Simulation summary

Crystal  Space group  Case  Method  Remark  Result
rhombohedral Li2ZrTeO6  R3  biaxial ε∥ = +0.8%, (0001) plane  r2SCAN+D3(BJ)-ATM+SOC  -  E_strained − E_unstrained 0.977 meV atom⁻¹; avg. in-plane stress (+ = tension) 1.820 GPa
ordered Hf0.4Zr0.6S2  -  atomically thin sheet, in-plane strain: +2.4%, biaxial  r2SCAN  -  E_strained − E_unstrained 13.76 meV atom⁻¹; mean in-plane 2D stress (positive = tensile) 2.206 N/m
Ti2TaW3  P3m1  +0.8% biaxial strain in the (0001) plane  PET-OMat-S (machine-learned potential)  -  E_strained − E_unstrained 1.609 meV atom⁻¹; avg. in-plane stress (+ = tension) 1.895 GPa
CoAgCu  P3m1  -3% biaxial strain in the (0001) plane  PBEsol  doubtful  E_strained − E_unstrained 30.58 meV atom⁻¹; avg. in-plane stress (+ = tension) -12.56 GPa
CoNiZnSn  P4mm  -2.4% biaxial strain in the (001) plane  PET-OMat-S (machine-learned potential)  -  E_strained − E_unstrained 6.125 meV atom⁻¹; avg. in-plane stress (+ = tension) -2.632 GPa
SnSi9C2  Cm  -1% uniaxial strain along [010]  PBEsol  doubtful  E_strained − E_unstrained 0.807 meV atom⁻¹
rock salt ZnO  -  biaxial ε∥ = +1%, (001) plane  rigid-ion Morse (force field)  -  E_strained − E_unstrained 1.904 meV atom⁻¹; avg. in-plane stress (+ = tension) 3.274 GPa
PtPdF8  C2  +1% uniaxial strain along [100], other dimensions held  PBE  -  E_strained − E_unstrained -0.068 meV atom⁻¹; applied uniaxial stress (σ > 0 for tension) 0.723 GPa
monoclinic WMoGe2Si2  C2/m  ε_biax = +1.5% in the (010) plane, all other strains zero  PET-OMAD-S (machine-learned potential)  -  E_strained − E_unstrained 9.244 meV atom⁻¹; avg. in-plane stress (+ = tension) 6.751 GPa
monoclinic HfSSe  P2/m  biaxial ε∥ = -3%, (100) plane  rev-vdW-DF2  -  E_strained − E_unstrained 22.19 meV atom⁻¹; avg. in-plane stress (+ = tension) -5.269 GPa
orthorhombic Mg2CdO3  Immm  biaxial ε∥ = -1.5%, (001) plane  optB88-vdW  -  E_strained − E_unstrained 4.998 meV atom⁻¹; avg. in-plane stress (+ = tension) -4.687 GPa
rhombohedral BaNi2P2O8  R-3  biaxial ε∥ = +0.5%, (10-10) plane  SevenNet-0 (machine-learned potential)  -  E_strained − E_unstrained 0.217 meV atom⁻¹; avg. in-plane stress (+ = tension) 0.556 GPa
hexagonal ordered Ta0.5Nb0.5N  P-6m2  under uniaxial strain of +3% in the [11-20] direction  PET-OMat-S (machine-learned potential)  -  E_strained − E_unstrained 15.57 meV atom⁻¹; applied uniaxial stress (σ > 0 for tension) 14.93 GPa
tetragonal BaZrO3  I4/mcm  under uniaxial strain of -0.5% in the [001] direction  rigid-ion Morse (force field)  doubtful  E_strained − E_unstrained 0.407 meV atom⁻¹; applied uniaxial stress (σ > 0 for tension) -1.780 GPa
orthorhombic SrAl2ZrO6  Imm2  biaxial ε∥ = +1.6%, (001) plane  rigid-ion Morse (force field)  -  E_strained − E_unstrained 5.205 meV atom⁻¹; avg. in-plane stress (+ = tension) 4.805 GPa
orthorhombic Pb2TiHfO6  Pmm2  biaxial ε∥ = -3%, (001) plane  PET-OMat-S (machine-learned potential)  -  E_strained − E_unstrained 9.170 meV atom⁻¹; avg. in-plane stress (+ = tension) -2.582 GPa
rhombohedral In2AlGaO6  R3  biaxial ε∥ = +1%, (0001) plane  PET-OMat-S (machine-learned potential)  -  E_strained − E_unstrained 2.665 meV atom⁻¹; avg. in-plane stress (+ = tension) 3.789 GPa
VSSe  -  atomically thin sheet, in-plane strain: +0.5%, biaxial  LDA  doubtful  E_strained − E_unstrained 0.510 meV atom⁻¹; mean in-plane 2D stress (positive = tensile) 0.481 N/m
monoclinic ordered Zr0.5Ti0.5Cu  Cm  +1% [001] uniaxial strain, lateral dimensions fixed  MACE-MPA-0 (machine-learned potential)  -  E_strained − E_unstrained 0.696 meV atom⁻¹; applied uniaxial stress (σ > 0 for tension) 1.370 GPa
Ge4SSeTe2  -  atomically thin sheet, in-plane strain: +3.2%, biaxial  rev-vdW-DF2  -  E_strained − E_unstrained 13.23 meV atom⁻¹; mean in-plane 2D stress (positive = tensile) 2.736 N/m
Sb2Te3  R-3m  -0.5% biaxial strain in the (0001) plane  CHGNet 0.3.0+D3(BJ) (machine-learned potential)  -  E_strained − E_unstrained 0.086 meV atom⁻¹; avg. in-plane stress (+ = tension) -0.092 GPa
trigonal ordered Mg0.5Zn0.5Se  P3m1  under uniaxial strain of +1% in the [1-100] direction  r2SCAN  -  E_strained − E_unstrained 0.467 meV atom⁻¹; applied uniaxial stress (σ > 0 for tension) 0.614 GPa
MoSTe  P3m1  +1% biaxial strain in the (0001) plane  rVV10  -  E_strained − E_unstrained 2.555 meV atom⁻¹; avg. in-plane stress (+ = tension) 1.810 GPa
In2Ga2AlAs5  Cm  +1.5% uniaxial strain along [001], other dimensions held  MACE-MPA-0 (machine-learned potential)  -  E_strained − E_unstrained 1.378 meV atom⁻¹; applied uniaxial stress (σ > 0 for tension) 1.147 GPa
monoclinic Ga4PAs2Sb  Pm  biaxial ε∥ = -0.5%, (100) plane  GFN1-xTB (tight binding)  -  E_strained − E_unstrained 0.466 meV atom⁻¹; avg. in-plane stress (+ = tension) -0.614 GPa
monoclinic TiSiO4  P2  biaxial ε∥ = +1%, (010) plane  rigid-ion Morse (force field)  -  E_strained − E_unstrained 0.622 meV atom⁻¹; avg. in-plane stress (+ = tension) 0.639 GPa
trigonal ordered Sn0.125Si0.375Ge0.5  P3m1  biaxial ε∥ = +3.6%, (0001) plane  GFN1-xTB (tight binding)  -  E_strained − E_unstrained 25.35 meV atom⁻¹; avg. in-plane stress (+ = tension) 4.223 GPa
hexagonal CrVS4  P-6m2  biaxial ε∥ = +0.75%, (0001) plane  LDA  doubtful  E_strained − E_unstrained 1.451 meV atom⁻¹; avg. in-plane stress (+ = tension) 1.984 GPa
monoclinic Nb2WMo2  C2/m  under uniaxial strain of -1.2% in the [010] direction  PET-MAD-S 1.6 (machine-learned potential)  -  E_strained − E_unstrained 1.408 meV atom⁻¹; applied uniaxial stress (σ > 0 for tension) -2.240 GPa
trigonal Co5PdNi4  P3m1  biaxial ε∥ = -1.5%, (0001) plane  EAM (force field)  -  E_strained − E_unstrained 5.924 meV atom⁻¹; avg. in-plane stress (+ = tension) -5.717 GPa
trigonal Cu2InGaO4  P-3m1  biaxial ε∥ = -1.2%, (0001) plane  PBE+D4  -  E_strained − E_unstrained 2.752 meV atom⁻¹; avg. in-plane stress (+ = tension) -2.663 GPa
Hg3SSeTe  P3m1  +0.8% biaxial strain in the (0001) plane  revPBE  -  E_strained − E_unstrained 0.791 meV atom⁻¹; avg. in-plane stress (+ = tension) 0.520 GPa